Calculated properties

Hf1 O6 Pb2 Ti1 (space group I4mm)
functional: PET-OMat-S (machine-learned potential)
remark: doubtful: the cell and its end members may not have kept one structure
energy of mixing from PbTiO3 and PbHfO3 in the P4mm structure: 16.39 meV/atom